Computed values

crystal, symmetry, case, method, ionization potential [eV], measured
zinc(II) oxide, Pnma, "(001) surface plane, 5.2-Å-thick slab", HSEsol, 6.32, ZnO (P63mc): ionisation energy 7.82 eV (photothreshold)
K₂PtSb₂, Cmcm, "(100) surface plane, 6.9-Å-thick slab", r2SCAN+rVV10, 2.60, -